First-principles data

Formula, Space group, System, Theory, Remark, Result
SnGeSi2O8, "P3m1, #156", -, DFT (LDA), doubtful: it includes the strain energy of another functional's geometry, formation energy -2.20 eV/atom
SnInAg, "P3m1, #156", -, DFT-PBE, -, length of lattice vector a 3.384 Å; cell parameter along the c axis 7.266 Å; ρ_calc 7.869 g/cm^3; ⟨d_NN⟩ 2.995 Å
GaCuPCl, "I2_12_12_1, #24", -1% biaxial strain in the (001) plane, DFT-PBE, -, calculated E_g (direct) 0.922 eV
Nb2Zr2Pb2SrO12, "R-3m, #166", on the lattice of Ba2SrZr2Nb2O12, DFT-PBE, -, electron band mass 0.55 m_0
Tl2CO, "P3m1, #156", -, SevenNet-l3i5 (machine-learned potential), without LO-TO splitting, ω_max(Γ) 452 cm-1
Heusler SnCo2Ti, -, -, DFT-PBEsol, "doubtful: the average over energy may be far from the value at the Fermi level itself, and can even change the other way", spin polarization near the Fermi level 57.01 %
PdSe2, "Pa-3, #205", -, vdW-DF-cx, -, density of states within about 0.4 eV of the Fermi energy 0.567 states/eV per atom
InScS3, -, sheet, DFT-PBE, -, ⟨d_NN⟩ 2.472 Å; distance between the outermost atomic planes 6.277 Å; length of lattice vector a 3.872 Å; average distance from the S site to its first coordination shell 2.568 Å
La2YAl3O9, P4/mmm, +0.75% biaxial strain in the (001) plane, LAK, doubtful, harmonic mean of the directional hole effective masses 0.958 m_0
YbMn2SbBi, P3m1, "+1.6% uniaxial strain along [0001], other dimensions held", DFT-PBEsol, doubtful, density of states within about 0.2 eV of the Fermi energy 0.263 states/eV per atom
WSe2, -, sheet, DFT-r2SCAN, without LO-TO splitting, ω_max(Γ) 307 cm-1
Na4LiH5, I4/mmm, -, DFT-r2SCAN, -, lowest Γ-point phonon frequency excluding acoustic modes (imaginary reported as negative) -224.3 cm-1